First-principles data

| Compound | Space group | Case | Method | Result |
|---|---|---|---|---|
| HgTe | P3$_{2}$21, no. 154 | - | optB86b-vdW | magnetic moment 0.00 Bohr magnetons per atom |
| MgCdHfS$_{4}$ | Imma, no. 74 | - | r²SCAN+rVV10 | formation energy from the elements -1.47 eV/atom |
| CsPt$_{4}$Si$_{4}$ | I4/m, no. 87 | (100) surface | r2SCAN | WF 2.84 eV |
| Ta$_{2}$Re | I4/mmm, no. 139 | (001) surface | r2SCAN | surface energy σ 3.61 J/m^2 |